DFT results

DFT (PBEsol) run on SrSbO3 (#12), in the SrBiO3 lattice finished: strong-absorption onset (α = 10 μm⁻¹) = 1.752 eV, power reflection coefficient at 589 nm = 34.19 %, refractive index at 589 nm = 2.438, optical constant k at λ = 589 nm = 1.732, refractive index at 193 nm = 1.803, optical constant k at λ = 193 nm = 1.160
DFT (r2SCAN) run on velikite (Cu2HgSnS4), under 4 GPa pressure finished: strong-absorption onset (α = 10 μm⁻¹) = 1.565 eV, power reflection coefficient at 589 nm = 27.50 %, refractive index at 589 nm = 2.859, optical constant k at λ = 589 nm = 0.939, refractive index at 193 nm = 2.215, optical constant k at λ = 193 nm = 1.534
mBJ run on BaAgPSe4 (#82), in the BaAgPS4 lattice finished: strong-absorption onset (α = 10 μm⁻¹) = 2.668 eV, power reflection coefficient at 589 nm = 20.05 %, refractive index at 589 nm = 2.618, optical constant k at λ = 589 nm = 0.091, refractive index at 193 nm = 1.999, optical constant k at λ = 193 nm = 1.238
hybrid DFT (HSE06) run on MoO3 (P-421m) finished: strong-absorption onset (α = 10 μm⁻¹) = 3.542 eV, power reflection coefficient at 589 nm = 19.56 %, refractive index at 589 nm = 2.586, optical constant k at λ = 589 nm = 0.000, refractive index at 193 nm = 1.287, optical constant k at λ = 193 nm = 1.659; vs experiment: MoO3 (Pnma): refractive index = 2.3